First-principles data

According to r2SCAN+U+rVV10, CoTcO4Br (space group P-1) has an average Bader volume of Co of 10.1 Å3, an average Bader volume of Tc of 11.0 Å3, an average Bader volume of O of 15.5 Å3 and an average Bader volume of Br of 31.2 Å3.

At the r2SCAN+rVV10 level, RbSnCl2F (space group P2_1/m) shows an average Bader volume of Rb of 26.0 Å3, an average Bader volume of Sn of 21.6 Å3, an average Bader volume of Cl of 31.6 Å3 and an average Bader volume of F of 16.1 Å3.

At the r2SCAN level, ordered In0.5Ga0.5F2 (space group Cmcm) shows an average Bader volume of In of 29.1 Å3, an average Bader volume of Ga of 6.5 Å3 and an average Bader volume of F of 14.6 Å3.

At the r2SCAN level, ScMg4Zn7 (space group P3m1) shows an average Bader volume of Sc of 12.6 Å3, an average Bader volume of Mg of 7.2 Å3 and an average Bader volume of Zn of 23.0 Å3.

According to r2SCAN, YNiP2 (space group I-4m2) has an average Bader volume of Y of 14.1 Å3, an average Bader volume of Ni of 12.7 Å3 and an average Bader volume of P of 19.8 Å3.

According to r2SCAN+U, CaCo2(P2O7)2 (space group P1) has an average Bader volume of Ca of 12.2 Å3, an average Bader volume of Co of 7.8 Å3, an average Bader volume of P of 2.7 Å3 and an average Bader volume of O of 14.7 Å3.

According to r2SCAN+rVV10, C12H14N8S2 (space group C2/c) has an average Bader volume of C of 9.5 Å3, an average Bader volume of H of 6.2 Å3, an average Bader volume of N of 13.2 Å3 and an average Bader volume of S of 24.3 Å3.

According to r2SCAN, FeNi2Ga3 (space group P4/mmm) has an average Bader volume of Fe of 12.3 Å3, an average Bader volume of Ni of 12.0 Å3 and an average Bader volume of Ga of 12.4 Å3.

At the r2SCAN level, Ti9Zn2Ga (space group P4/mmm) shows an average Bader volume of Ti of 14.2 Å3, an average Bader volume of Zn of 21.6 Å3 and an average Bader volume of Ga of 22.9 Å3.

At the r2SCAN+rVV10 level, C8H8N2O2S4Zn (space group P-1) shows an average Bader volume of N of 9.3 Å3, an average Bader volume of H of 6.4 Å3, an average Bader volume of Zn of 13.0 Å3, an average Bader volume of C of 9.9 Å3, an average Bader volume of O of 15.8 Å3 and an average Bader volume of S of 26.4 Å3.

At the r2SCAN level, Y2TaIr4Ge3 (space group P-4m2) shows an average Bader volume of Y of 15.0 Å3, an average Bader volume of Ta of 14.8 Å3, an average Bader volume of Ir of 22.9 Å3 and an average Bader volume of Ge of 15.0 Å3.

According to r2SCAN, Nb5IrPt4 (space group P4/mmm) has an average Bader volume of Nb of 13.1 Å3, an average Bader volume of Ir of 18.5 Å3 and an average Bader volume of Pt of 19.2 Å3.

At the r2SCAN+rVV10 level, Rb3Mn2S4 (space group C2/c) shows an average Bader volume of Rb of 27.9 Å3, an average Bader volume of Mn of 13.2 Å3 and an average Bader volume of S of 34.6 Å3.

According to r2SCAN, Ti8C4N3 (space group C2/m) has an average Bader volume of Ti of 8.9 Å3, an average Bader volume of C of 12.5 Å3 and an average Bader volume of N of 11.7 Å3.

At the r2SCAN+U level, Mg6MnO8 (space group Fm-3m) shows an average Bader volume of Mg of 4.5 Å3, an average Bader volume of Mn of 6.5 Å3 and an average Bader volume of O of 14.1 Å3.

At the r2SCAN level, MgPdSi2 (space group P2_1/m) shows an average Bader volume of Mg of 6.3 Å3, an average Bader volume of Pd of 22.9 Å3 and an average Bader volume of Si of 18.3 Å3.

According to r2SCAN+rVV10, KCmSiS4 (space group P21) has an average Bader volume of K of 21.4 Å3, a Bader basin volume averaged over Cm sites of 19.4 Å3, an average Bader volume of Si of 5.4 Å3 and an average Bader volume of S of 31.6 Å3.

At the r2SCAN level, SrMg2Zn2Ga2 (space group R-3m) shows an average Bader volume of Sr of 20.8 Å3, an average Bader volume of Mg of 7.6 Å3, an average Bader volume of Zn of 23.7 Å3 and an average Bader volume of Ga of 32.5 Å3.

According to r2SCAN, La6PdGa2 (space group P-62m) has an average Bader volume of La of 27.9 Å3, an average Bader volume of Pd of 32.9 Å3 and an average Bader volume of Ga of 33.5 Å3.

At the r2SCAN level, Mg2GaAl2 (space group Cmmm) shows an average Bader volume of Mg of 6.9 Å3, an average Bader volume of Ga of 30.6 Å3 and an average Bader volume of Al of 24.0 Å3.

At the r2SCAN+rVV10 level, C14H8F12FeP2 (space group C2/c) shows an average Bader volume of Fe of 10.4 Å3, an average Bader volume of C of 9.1 Å3, an average Bader volume of P of 17.0 Å3, an average Bader volume of H of 6.2 Å3 and an average Bader volume of F of 14.7 Å3.

At the r2SCAN+rVV10 level, RbCaSb (space group P4/nmm) shows an average Bader volume of Rb of 34.4 Å3, an average Bader volume of Ca of 16.7 Å3 and an average Bader volume of Sb of 68.8 Å3.

According to r2SCAN, ScTiGa2 (space group P4/mmm) has an average Bader volume of Sc of 12.1 Å3, an average Bader volume of Ti of 12.3 Å3 and an average Bader volume of Ga of 21.6 Å3.

According to r2SCAN+rVV10, MgC20N2F28 (space group P-1) has an average Bader volume of Mg of 5.2 Å3, an average Bader volume of C of 6.3 Å3, an average Bader volume of N of 13.8 Å3 and an average Bader volume of F of 14.3 Å3.